Computed values

SOGGA11 run on NiPdPt₂Sc₄ in R3̄m finished: electronic DOS in a window of about ±0.2 eV centered on the Fermi energy = 0.641 states/eV per atom
r2SCAN meta-GGA run on B19 VPt in Pmma, +2.4% uniaxial strain along [100] (remark: doubtful: the average over energy may be far from the value at the Fermi level itself, and can even change the other way) finished: electronic DOS in a window of about ±0.2 eV centered on the Fermi energy = 0.986 states/eV per atom
DFT-LDA run on Si4C3Ge in Pm, +1.2% shear strain between [100] and [010] finished: electronic DOS in a window of about ±0.2 eV centered on the Fermi energy = 0.125 states/eV per atom
DFT (PBEsol) run on AsTe in Fm3̄m finished: electronic DOS in a window of about ±0.2 eV centered on the Fermi energy = 0.496 states/eV per atom, average electron speed at the Fermi level = 15.77 10⁵ m/s
SG4 run on Ag₅Ni in Cmmm finished: electronic DOS in a window of about ±0.2 eV centered on the Fermi energy = 0.388 states/eV per atom
DFT-LDA run on SnAu₄Ag in F4̄3m finished: electronic DOS in a window of about ±0.2 eV centered on the Fermi energy = 0.562 states/eV per atom
v2-sregTM run on Sc4In3Se in Cmmm, on the lattice of Sc4In3Te finished: electronic DOS in a window of about ±0.2 eV centered on the Fermi energy = 0.696 states/eV per atom
HSE06 hybrid DFT run on ScSi₂ in I4₁/amd finished: electronic DOS in a window of about ±0.2 eV centered on the Fermi energy = 0.299 states/eV per atom